First-principles data

At the PBEsol level, Co1 Fe1 N2 (P-4m2) shows a volume of 9.2 Å³/atom.